DFT results

formula & space group & system & method & remark & total magnetic moment per atom [μB per atom] \\
\hline
AgPtFeF6 & P-31c & - & PBE+U & - & 0.33 \\
cubic perovskite potassium nickel trifluoride & - & - & HSE06 & - & 0.00 \\
CuIn$_{2}$SnO$_{6}$ (copper indium tin oxide) & P$\bar{6}$m2, hexagonal & biaxial ε$_{∥}$ = +1%, (0001) plane & BLYP & - & 0.00 \\
YbMn$_{2}$Sb$_{2}$ (ytterbium manganese antimonide) & P$\bar{3}$m1, trigonal & - & PBEsol & 4f moments left out & 0.00 \\
CdCo$_{3}$Mn$_{4}$O$_{12}$ (cadmium cobalt manganese oxide) & Im$\bar{3}$, cubic & - & r2SCAN & - & 1.05 \\
CaCeRu$_{2}$O$_{6}$ (calcium cerium ruthenium oxide) & R32, rhombohedral & at 2 GPa & PBEsol & - & 0.19 \\
LiMnS$_{2}$ (lithium manganese sulfide) & R$\bar{3}$m, rhombohedral & biaxial ε$_{∥}$ = -0.75%, (10$\bar{1}$0) plane & PBE & not the ground state & 1.00 \\
VSnS$_{4}$ (vanadium tin sulfide) & Cmmm, orthorhombic & at 1 GPa & LDA & - & 0.15 \\
Mn3Ag2Cu5 & P4/mmm & +1.6% biaxial strain in the (001) plane & r2SCAN & - & 1.18 \\
RuCoNi2 & R3m & - & LDA & - & 0.46 \\
CsZnVO$_{4}$ (cesium zinc vanadium oxide) & Pna2$_{1}$, orthorhombic & - & r2SCAN & - & 0.00 \\
rhodochrosite (MnCO3) & R-3c & - & PBE0 & not the ground state & 1.00 \\
intermetallic LuPrSn$_{6}$ & P4/mmm, tetragonal & biaxial ε$_{∥}$ = +1.6%, (001) plane & r2SCAN & - & 0.32 \\
intermetallic VRh$_{2}$Sn & I4/mmm, tetragonal & biaxial ε$_{∥}$ = +0.5%, (001) plane & PBEsol & - & 0.30 \\
TiMnSi$_{2}$ (titanium manganese silicide) & P2$_{1}$, monoclinic & under uniaxial strain of +1% in the [001] direction & PBEsol & - & 0.12 \\
intermetallic CoAg & R$\bar{3}$m, rhombohedral & - & WC & - & 0.89 \\